N_O near the a-HfO2/a-InGa3Zn2O8 interface, z = 0.6 Å into a-InGa3Zn2O8 (z = 0 at interface 1), bonding neighbors: 1 Ga, 1 Hf, 1 Zn | r2SCAN (remark: one site in one model; a metastable level in HSE06; the glass itself may hold the carrier; the same calculation in HSE06 missed its lab check) | Et − Ev (0/-1), a-InGa3Zn2O8: 1.62 eV
interstitial Ga near the a-Al2O3/a-InGa3Zn2O8 interface, 1.3 Å into the amorphous InGa3Zn2O8 from interface 1, bonded to 4 O at charge +3, bonded to 1 Ga + 3 O at charge +1 | HISS (remark: one site in one model; one charge is only metastable; includes a wider rearrangement of the stack; the defect moves or rebonds away from this site; not converged with the cell's size; an unsure charge correction; the same calculation in HSE06 missed its lab check) | Et − Ev (+3/+2), a-InGa3Zn2O8: 5.22 eV | Et − Ev (+3/+1), a-InGa3Zn2O8: 4.02 eV